First-principles data

Compound, Space group, System, Method, Remark, Result
SrCa2Pt9, R-3m, "Na substituting for Sr, 1 in 4", DFT (PBEsol), doubtful, energy of substitution 2.18 eV
V₂MoCr, "Fm3̄m, cubic", "point defect Mn_Mo, 1 in 8", BLYP, -, N(E) within ~0.4 eV of EF 0.899 states/eV per atom
Hf₈C₃As₂N₃, "P3̄m1, trigonal", "point defect O_N (site 1 of 2), 16.7% O", BEEF-vdW, -, N(E) within ~0.4 eV of EF 0.242 states/eV per atom
HfTaC₂, "R3̄m, rhombohedral", "neutral point defect V_C, 28-atom cell", r2SCAN meta-GGA, -, mean outward displacement of first-shell atoms from the defect site 0.084 Å; largest host-atom relaxation distance 0.104 Å